First-principles data

| Crystal | Case | Method | Remark | Result |
|---|---|---|---|---|
| Cu substituting for one Ru atom 2.3 Å beneath the stepped Ru(10-15) surface | - | RPBE on rescaled rev-vdW-DF2 geometries | the same calculation in rev-vdW-DF2 missed its lab check on pure metals | energy to replace one ruthenium atom with copper using the elemental solids as reservoirs 0.73 eV; E_seg (vs. equivalent site 3.9 Å deep, negative when this site is preferred) -0.06 eV |
| Si-terminated NiSi2(111) slab with H substituted at one Si site 1.4 Å below the surface | H sits at the side of the vacancy, whose formation is included | RPBE on rescaled rev-vdW-DF2 geometries | the same calculation in rev-vdW-DF2 missed its lab check on pure metals | substitution energy (H taken from gaseous ½ H2, Si returned to solid Si) 1.56 eV; E_seg (vs. equivalent site 4.6 Å deep, negative when this site is preferred) 0.42 eV |
| substitutional Ti at a site 1.5 Å below the W(100) surface | - | BEEF-vdW on rescaled rev-vdW-DF2 geometries | the same calculation in rev-vdW-DF2 missed its lab check on pure metals | energy to replace one tungsten atom with titanium using the elemental solids as reservoirs -0.44 eV; E_seg (vs. equivalent site 4.6 Å deep, negative when this site is preferred) -0.02 eV |
| substitutional C at a site 4.3 Å below the Rh(111) surface | off-site relaxation of C | rev-vdW-DF2 | this method missed its lab check on pure metals | substitution energy E_subst with CH4 gas minus 2 H2 as the C source and solid Rh as the Rh sink 3.67 eV |
| H in place of one Al atom 2.2 Å below the Al/Ir-terminated IrAl(110) surface | H sits at the side of the vacancy, whose formation is included | BEEF-vdW on rescaled rev-vdW-DF2 geometries | the same calculation in rev-vdW-DF2 missed its lab check on pure metals | substitution energy (H taken from gaseous ½ H2, Al returned to solid Al) 2.97 eV; E_seg (vs. equivalent site 4.4 Å deep, negative when this site is preferred) 0.06 eV |
| I in place of one Si atom 2.5 Å below the Ni/Si-terminated NiSi(111) surface | axes b < a < c | rev-vdW-DF2 | this method missed its lab check on pure metals | substitution energy ΔE_sub (I source: HI gas minus 0.5 H2, Si sink: solid Si) 3.04 eV; E_seg (vs. equivalent site 4.9 Å deep, negative when this site is preferred) -0.22 eV |
| one B-for-Si substitution 4.4 Å deep in tetragonal MoSi2(112) with Si termination | - | RPBE on rescaled rev-vdW-DF2 geometries | the same calculation in rev-vdW-DF2 missed its lab check on pure metals | substitution energy E_sub with BH3 gas minus 3/2 H2 as the B reservoir and solid Si as the Si reservoir 0.97 eV |
| Ta_Si defect 4.4 Å beneath the Co/Si-terminated (100) surface of CoSi | - | BEEF-vdW on rescaled rev-vdW-DF2 geometries | the same calculation in rev-vdW-DF2 missed its lab check on pure metals; the clean slab may be magnetic | energy to replace one silicon atom with tantalum using the elemental solids as reservoirs 1.31 eV |
| substitutional N atom in the top layer of Ir(111) | off-site relaxation of N | rev-vdW-DF2 | this method missed its lab check on pure metals; metastable, as the impurity lies lower away from the site | substitution energy E_sub with NH3 gas minus 3/2 H2 as the N reservoir and solid Ir as the Ir reservoir 2.35 eV; E_seg (vs. equivalent site 4.4 Å deep, negative when this site is preferred) -2.16 eV |
| Ga replacing one Si atom at a depth of 0.6 Å in Ni-terminated δ-Ni2Si(100) | b < a < c setting | rev-vdW-DF2 | this method missed its lab check on pure metals; the clean slab may be magnetic | substitution energy E_sub with GaH3 gas minus 3/2 H2 as the Ga reservoir and solid Si as the Si reservoir -1.02 eV |
| Al-terminated RuAl(100) slab with Cu substituted at one Al site 5.8 Å below the surface | - | r2SCAN+rVV10 on rescaled rev-vdW-DF2 geometries | the same calculation in rev-vdW-DF2 missed its lab check on pure metals | energy to replace one aluminum atom with copper using the elemental solids as reservoirs 2.49 eV |
| S in place of one Ni atom 2.1 Å below the Al/Ni-terminated NiAl(110) surface | - | BEEF-vdW on rescaled rev-vdW-DF2 geometries | the same calculation in rev-vdW-DF2 missed its lab check on pure metals | E_f(S_Ni) referenced to H2S(g) − H2(g) and to FM bulk Ni 2.11 eV; E_seg (vs. equivalent site 4.2 Å deep, negative when this site is preferred) -0.54 eV |